CaCuO2 [Cmmm] / r2SCAN / ΔE_f: -2.0 eV per atom